We ran transition-state theory on rev-vdW-DF2//r2SCAN+rVV10 on the reaction Mo(MeCp)(CO)2(NO) → O* + C8H7MoNO2* (Mo(MeCp)(CO)2(NO) = dicarbonyl(methylcyclopentadienyl)(nitrosyl)molybdenum) on clean Mo(110) surface (cell footprint 1.12 nm², gas pressure set to 10 Pa) (remark: this method missed its lab check on sticking probabilities) and found that its log10 of the rate constant of the reverse reaction in s⁻¹ at 250 °C is -22.1 and its log10 γ (γ = reaction probability per collision) at 250 °C is 0.0. When the ligand transfer F* + SiHCl(CH3)2 → H* + SiFCl(CH3)2, which hands H to a top Ga atom (originally bonded to 3 F and 2 O) on F-terminated β-Ga₂O₃(010) (11.6 F/nm²) (simulation cell with a 1.37 nm² cross-section parallel to the surface) is calculated with r2SCAN+rVV10 (remark: not checked against measurements; the surface is metastable, as it has a lower form), the adsorption energy before reaction (negative if bound) is -1.04 eV, the energy of reaction between the separated reactants and the separated products is -0.50 eV, the final-state energy before desorption, relative to the separated reactants is -1.49 eV and the E_des of the gaseous product is 0.99 eV. When an inhibitor layer of 1-octanethiol (bound by OctSH → C8H17S* + ½ H2) on clean W(110) surface (cell footprint 1.48 nm²) is calculated with optB88-vdW//r2SCAN+rVV10 (remark: r2SCAN+rVV10 missed its lab check on layers' densities and losses), the incremental reaction energy per molecule from 0 to 0.7 molecules per nm² is -3.04 eV, the incremental reaction energy per molecule from 0.7 to 1.3 molecules per nm² is -3.19 eV, the incremental reaction energy per molecule from 1.3 to 2 molecules per nm² is -3.06 eV, the incremental reaction energy per molecule from 2 to 2.7 molecules per nm² is -2.67 eV, the incremental reaction energy per molecule from 2.7 to 3.4 molecules per nm² is -2.81 eV and the incremental reaction energy per molecule from 3.4 to 4 molecules per nm² is -3.66 eV. When dissolved Cu in Ta [Im-3m] is calculated with r²SCAN (remark: this method missed its lab check on differences between solutes), the activation energy for vacancy-mediated diffusion at equilibrium, referenced to the most stable site is 3.93 eV. We ran r2SCAN ΔSCF on r2SCAN+rVV10 geometries on a surface O atom (bonded to Ga, and to Si of the adsorbate; 0.5 Å above the adsorbate-free surface's top heavy atom) beside reacted SiH2Cl2 (split into ClH2Si (on O and Zn) and Cl (on Ga)) on clean amorphous InGaZnO₄ (coverage = 0.86/nm2) (remark: its lab check passed, but had no case like this; one small patch, and a learned potential made the glass; other products may be lower) and found that its O 1s BE (vs. E_vac of the adsorbate-free surface, one-point calibration to experiment) is 537.30 eV, its ΔE_B(O 1s) relative to the substrate line is 1.27 eV, its initial-state term of ΔE_B(O 1s) relative to the substrate line is 0.16 eV and its relaxation contribution to the O 1s chemical shift with respect to the substrate peak is 1.11 eV. When the etch step (*O)SiF3 + COF2(g) → *OCOF + SiF4(g) (COF2 breaking the last Si-O back bond; once the site has reacted with 2 HF) on α-cristobalite SiO₂(101) with a surface fluorine density of 4.9 nm⁻² (computational cell spanning 1.63 nm² in the surface plane) is calculated with r2SCAN+rVV10, the length of the newly formed O–C bond in the product is 1.33 angstrom. When the (N_O + V_O) complex in rutile stannic oxide [P4₂/mnm, #136] (charge +2, spin 1/2, about C2v symmetry, nucleus: N with 3 Sn at 2.07 to 2.25 Å, part of the defect and with the most spin) is calculated with HSE06, the ¹⁴N A-tensor eigenvalue of smallest magnitude is -8.30 MHz, the principal component of A(¹⁴N) with the second-largest magnitude is -9.16 MHz, the largest-magnitude principal value of the ¹⁴N hyperfine tensor is 118 MHz and the core-polarization correction to the ¹⁴N Fermi-contact hyperfine coupling is -44.6 MHz. When the gas-phase reaction GaCl2Br → GaClBr + Cl is calculated with a collision-limit estimate on CCSD(T)//PBE0-D3(BJ) (remark: not checked against measurements), the upper limit of log10 k∞ (k∞ in s⁻¹) at 200 °C is -26.9, the upper limit of log10 k∞ (k∞ in s⁻¹) at 300 °C is -19.2 and the upper limit of log10 k∞ (k∞ in s⁻¹) at 400 °C is -13.8.